With DFT-HSE06, we obtain for Mg on Al's site next to Mg on Al's site in wurtzite AlN (P63mc) (charge +1, spin 3/2, about C1 symmetry, nucleus: Al with 4 N at 1.86 to 1.91 Å, 3.74 Å from the atom with the most spin) an aluminum-27 nuclear quadrupole coupling eQV_zz/h of 5.38 MHz, an asymmetry parameter of the electric-field-gradient (EFG) tensor of 0.52, a site spin magnetisation (Voronoi-cell integration) of -0.002 electrons, an integrated s spin density inside the atomic PAW sphere of -0.003 electrons, a p contribution to the site's PAW-sphere spin magnetisation of -0.003 electrons and a d-projected spin magnetization within the atom's PAW sphere of 0.005 electrons. Calculations on Ge on Al's site next to interstitial O in alpha-Al2O3 (R-3c) (charge 0, spin 1/2, about C1 symmetry, nucleus: Al with 7 O at 1.85 to 2.15 Å, 1.87 Å from the atom with the most spin) with DFT-HSE06 (remark: this charge is never the stable one) yield an aluminum-27 nuclear quadrupole coupling eQV_zz/h of 2.36 MHz, an asymmetry parameter of the electric-field-gradient (EFG) tensor of 0.14, a site spin magnetisation (Voronoi-cell integration) of -0.008 electrons, an integrated s spin density inside the atomic PAW sphere of -0.003 electrons, a p contribution to the site's PAW-sphere spin magnetisation of -0.004 electrons and a d-projected spin magnetization within the atom's PAW sphere of -0.001 electrons.